Simulation summary

| Crystal | Case | Functional | Remark | Result |
|---|---|---|---|---|
| 3C-SiC:O (F-43m, [O] = 1.5×10²¹ cm⁻³, 3.12% of Si sites) | periodic array of neutral dopants, at the undoped r2SCAN lattice, site symmetry mm2, no spin-orbit coupling | r2SCAN | not checked against measurements | total magnetization per dopant atom 2 μB; O magnetic moment 0.13 μB; spin magnetic moment on the atoms coordinating O 0.80 μB |
| HfS2 (P-3m1) with P on 5.56% of the S sites (1.7×10²¹ cm⁻³) | bulk layered crystal, periodic array of neutral dopants, at the undoped r2SCAN+rVV10 lattice, no spin-orbit coupling | TASK on r2SCAN+rVV10 geometries | not checked against measurements | total magnetization per dopant atom 0.69 μB; P magnetic moment 0.21 μB; spin magnetic moment on the atoms coordinating P 0.01 μB |